Ba2TiO4 (P21/c), neutral O vacancy, O-rich
functional: r²SCAN+U
defect formation enthalpy ΔH_f: 6.37 eV